DFT results

Crystal  Space group  Theory  c_v at 298 K [J g⁻¹ K⁻¹]
Ba2F5O8Si2Y3  Pba2  DFT-r2SCAN  0.470